Relaxed structures from a DFT study of F on O's site in amorphous Ga-Zn oxide (Ga:Zn = 1:1)

They can include metastable forms and reference structures, such as a clean host or a free molecule. Learned potentials proposed many of the starting structures, and made any amorphous part.

A periodic cell (FGa36O89Zn36, charge -1), relaxed in r2SCAN:
162
Lattice="12.613 0 0 0 12.613 0 0 0 12.613" pbc="T T T"
O 2.518 10.44 0.081
O 11.943 10.636 0.133
O 10.443 0.658 0.152
Zn 6.075 7.007 0.354
O 12.587 7.474 0.592
O 8.604 10.975 0.669
O 6.186 1.223 0.919
Zn 6.753 3.099 0.88
Zn 9.115 5.283 1.03
O 6.987 8.67 1.031
O 0.844 3.158 1.135
O 3.773 0.081 1.207
O 8.544 3.503 1.17
Zn 9.493 1.897 1.348
Zn 4.049 2.052 1.272
Zn 8.954 8.688 1.312
Zn 0.179 1.34 1.426
O 11.158 5.152 1.409
Ga 3.446 9.391 1.377
Ga 4.372 5.31 1.71
Ga 12.004 11.019 1.932
O 0.767 12.235 1.889
Ga 5.496 12.29 1.947
O 5.195 3.635 1.964
O 5.755 6.435 2.233
O 8.803 6.734 2.324
Ga 0.547 7.908 2.267
O 11.248 2.066 2.377
O 2.753 5.2 2.436
O 2.391 8.226 2.361
Ga 8.819 11.51 2.429
O 4.726 10.202 2.493
Ga 1.918 3.626 2.568
Ga 11.568 3.832 2.617
Zn 2.482 12.405 2.646
O 8.712 0.795 2.801
Zn 6.687 9.545 2.835
O 2.813 2.041 2.893
O 12.452 9.506 2.907
O 6.934 11.486 2.855
O 10.654 11.729 2.904
O 8.947 9.634 3.008
Ga 7.202 6.735 3.35
Zn 10.483 6.344 3.417
O 12.434 6.75 3.548
O 5.161 0.67 3.66
Zn 10.513 0.847 3.725
O 0.481 3.954 3.708
Zn 5.874 3.799 3.758
O 10.314 4.369 3.925
Zn 7.141 0.804 3.979
O 2.819 11.25 4.119
Zn 2.528 7.742 4.297
O 7.052 8.311 4.329
Ga 4.389 10.449 4.343
Ga 3.83 1.697 4.487
O 6.987 5.307 4.501
O 7.217 2.659 4.688
Zn 8.562 4.006 4.654
Ga 0.615 5.529 4.717
F 4.251 8.582 4.728
Ga 9.106 8.909 4.7
Ga 12.509 9.912 4.761
O 9.599 7.128 4.955
O 4.46 3.383 5.07
O 2.281 6.048 5.163
O 0.13 11.678 5.197
O 1.328 8.905 5.331
O 10.811 9.598 5.368
O 10.401 1.684 5.468
O 2.568 1.063 5.578
O 7.693 0.031 5.75
Zn 10.984 3.52 5.731
O 5.551 10.653 5.722
Zn 2 11.861 5.776
Zn 3.356 4.74 6.065
O 12.257 4.893 6.155
Zn 6.051 2.683 6.299
Zn 6.638 8.958 6.296
O 8.429 9.721 6.27
Zn 11.942 0.315 6.354
Zn 6.433 5.687 6.352
O 9.312 4.479 6.516
Ga 9.091 0.87 6.555
Ga 9.351 6.352 6.59
Ga 6.151 12.137 6.634
O 5.193 1.103 6.844
Ga 10.036 10.396 6.846
O 7.69 6.955 7.06
Ga 2.019 8.913 7.094
O 4.632 5.841 7.221
O 10.262 12.178 7.169
O 0.245 1.626 7.276
Zn 2.182 1.791 7.301
O 2.18 10.787 7.387
O 2.536 3.693 7.453
O 6.591 4.067 7.493
Zn 4.076 7.747 7.521
O 10.741 6.704 7.801
Ga 12.002 5.346 7.898
O 8.61 1.714 8.087
Zn 8.435 3.655 8.127
O 0.596 8.4 8.108
O 5.767 8.638 8.067
O 10.811 9.88 8.404
O 5.973 11.947 8.495
O 2.994 0.592 8.712
Ga 4.819 0.894 8.738
Ga 5.139 4.681 8.679
O 11.223 3.914 8.768
Zn 12.311 2.229 8.946
O 0.857 5.722 8.937
Zn 7.151 7.435 8.899
Ga 10.809 8.159 8.946
Ga 2.045 4.27 9.084
Ga 2.333 11.517 9.063
O 4.859 2.82 9.156
Zn 5.542 10.217 9.248
Zn 9.172 0.576 9.514
Ga 0.94 7.49 9.601
O 9 7.901 9.609
Zn 11.588 11.308 9.56
O 6.28 5.798 9.69
O 11.165 0.797 9.786
O 1.238 2.933 10.039
O 8.717 4.154 10.023
O 3.539 4.92 9.981
O 3.732 10.72 10.137
O 0.828 11.315 10.124
O 11.951 8.004 10.393
O 9.758 11.228 10.43
Ga 10.517 4.176 10.468
Zn 8.758 9.584 10.647
O 2.384 7.532 10.736
O 6.805 9.536 10.651
O 4.922 0.832 10.846
Ga 7.213 4.784 10.912
Ga 4.572 2.766 10.969
O 8.095 0.551 11.179
Zn 3.154 9.2 11.201
Zn 9.291 6.934 11.313
O 10.81 5.743 11.382
Ga 11.57 1.345 11.491
Ga 2.935 5.898 11.475
O 11.449 3.143 11.628
O 6.17 3.457 11.634
Ga 6.444 0.46 11.861
Ga 1.366 3.039 11.913
O 1.28 5.088 11.934
Zn 3.856 11.868 11.955
Ga 9.351 12.002 12.046
O 0.686 1.053 12.074
Zn 11.653 8.86 12.12
Zn 0.935 11.595 12.11
O 3.259 2.854 12.233
O 7.752 6.017 12.204
O 9.709 8.583 12.21
Ga 6.205 9.712 12.358
Ga 12.244 5.737 12.599
O 4.377 5.929 12.582
O 4.563 8.759 12.575
O 5.757 11.461 12.61

A periodic cell (FGa36O89Zn36, charge -1), relaxed in HSE06:
162
Lattice="12.613 0 0 0 12.613 0 0 0 12.613" pbc="T T T"
O 10.439 0.663 0.144
O 2.52 10.449 0.093
O 11.954 10.622 0.149
Zn 6.098 6.986 0.355
O 12.588 7.461 0.601
O 8.608 10.982 0.668
O 6.194 1.22 0.905
Zn 6.751 3.098 0.868
Zn 9.117 5.274 1.037
O 6.976 8.667 1.021
O 0.86 3.152 1.123
O 3.788 0.079 1.216
O 8.537 3.498 1.188
Zn 4.048 2.053 1.281
Zn 8.937 8.681 1.313
Zn 0.176 1.345 1.42
Zn 9.491 1.894 1.353
O 11.162 5.14 1.401
Ga 3.444 9.388 1.383
Ga 4.376 5.307 1.695
Ga 12.01 11.02 1.94
O 0.756 12.246 1.914
Ga 5.507 12.313 1.948
O 5.201 3.638 1.959
O 5.763 6.419 2.227
O 8.797 6.727 2.332
Ga 0.542 7.909 2.271
O 11.249 2.075 2.376
O 2.764 5.192 2.423
O 2.379 8.235 2.368
Ga 8.817 11.508 2.424
O 4.72 10.181 2.505
Ga 1.913 3.634 2.559
Ga 11.558 3.837 2.621
Zn 2.482 12.394 2.639
O 8.713 0.785 2.804
Zn 6.684 9.55 2.823
O 6.927 11.492 2.846
O 2.81 2.054 2.894
O 12.449 9.506 2.91
O 10.649 11.725 2.896
O 8.936 9.637 3.007
Zn 10.475 6.346 3.432
Ga 7.196 6.737 3.352
O 12.43 6.749 3.547
O 5.166 0.699 3.647
Zn 10.514 0.846 3.715
O 0.478 3.964 3.692
Zn 5.863 3.804 3.762
O 10.307 4.371 3.924
Zn 7.147 0.812 3.986
O 2.832 11.256 4.122
Zn 2.521 7.748 4.31
O 7.047 8.313 4.319
Ga 4.39 10.445 4.344
Ga 3.824 1.704 4.48
O 6.975 5.317 4.504
O 7.211 2.67 4.686
Zn 8.546 4.027 4.662
Ga 0.609 5.529 4.712
Ga 9.095 8.912 4.696
F 4.243 8.588 4.752
Ga 12.499 9.911 4.762
O 9.595 7.138 4.963
O 4.452 3.384 5.07
O 2.275 6.038 5.148
O 0.125 11.671 5.202
O 1.311 8.905 5.339
O 10.801 9.601 5.361
O 10.406 1.678 5.468
O 2.588 1.055 5.582
Zn 10.968 3.53 5.724
O 5.551 10.671 5.715
O 7.687 0.045 5.76
Zn 1.994 11.856 5.771
Zn 3.347 4.743 6.077
O 12.256 4.893 6.149
Zn 6.04 2.689 6.293
Zn 6.633 8.983 6.295
O 8.429 9.725 6.262
Zn 11.935 0.313 6.354
Zn 6.436 5.685 6.367
O 9.309 4.489 6.514
Ga 9.096 0.867 6.553
Ga 9.354 6.36 6.594
Ga 6.148 12.146 6.639
Ga 10.033 10.394 6.838
O 5.202 1.108 6.86
O 7.696 6.95 7.063
Ga 1.99 8.915 7.103
O 4.632 5.832 7.229
O 10.256 12.171 7.156
O 0.262 1.584 7.303
Zn 2.189 1.789 7.299
O 2.167 10.783 7.395
O 2.521 3.695 7.459
O 6.586 4.061 7.5
Zn 4.067 7.74 7.541
O 10.744 6.703 7.799
Ga 12.008 5.351 7.89
O 8.623 1.714 8.08
Zn 8.43 3.651 8.124
O 0.568 8.375 8.105
O 5.767 8.641 8.062
O 10.806 9.883 8.393
O 5.97 11.948 8.492
O 3.005 0.584 8.716
Ga 4.821 0.894 8.742
Ga 5.139 4.682 8.687
O 11.236 3.919 8.761
Zn 12.314 2.229 8.949
O 0.854 5.718 8.938
Zn 7.157 7.44 8.893
Ga 10.829 8.167 8.932
Ga 2.045 4.273 9.089
Ga 2.335 11.517 9.062
O 4.851 2.826 9.164
Zn 5.543 10.219 9.25
Zn 9.173 0.592 9.522
Ga 0.934 7.482 9.601
O 9.015 7.905 9.602
Zn 11.584 11.313 9.553
O 6.289 5.794 9.688
O 11.161 0.8 9.794
O 1.241 2.941 10.047
O 8.729 4.16 10.016
O 3.534 4.941 9.97
O 3.727 10.716 10.139
O 0.829 11.316 10.117
O 11.953 8.013 10.39
O 9.766 11.217 10.442
Ga 10.528 4.182 10.455
O 2.374 7.535 10.734
O 6.804 9.537 10.657
Zn 8.761 9.575 10.654
O 4.944 0.831 10.841
Ga 7.228 4.785 10.902
Ga 4.596 2.751 10.974
O 8.099 0.539 11.18
Zn 3.142 9.204 11.211
Zn 9.316 6.934 11.297
O 10.831 5.74 11.375
Ga 11.568 1.351 11.492
Ga 2.937 5.905 11.468
O 11.439 3.142 11.614
O 6.184 3.464 11.624
Ga 6.452 0.444 11.859
Ga 1.387 3.034 11.912
O 1.292 5.088 11.939
Zn 3.868 11.855 11.964
Ga 9.36 11.999 12.045
O 0.678 1.048 12.073
Zn 11.65 8.845 12.132
Zn 0.921 11.584 12.099
O 3.276 2.841 12.224
O 7.774 6.009 12.193
O 9.709 8.574 12.219
Ga 6.19 9.706 12.354
Ga 12.253 5.727 12.599
O 4.377 5.935 12.576
O 4.551 8.767 12.578
O 5.762 11.456 12.608
